DFT results

indiffusion of atomic oxygen at the silicon/titanium-terminated Ti5Si3(0001) surface (O areal density 2.1 nm⁻², initial state: most stable surface site, final state: most stable subsurface site no deeper than 2.15 Å) was studied in r2SCAN+rVV10 + harmonic transition-state theory on rescaled rev-vdW-DF2 geometries and vibrations (remark: not checked against measurements; the slab may have a lower magnetic state), where its log₁₀[k(200 °C)/s⁻¹] equals -0.8, its log₁₀[k(300 °C)/s⁻¹] equals 1.6 and its log₁₀[k(400 °C)/s⁻¹] equals 3.3.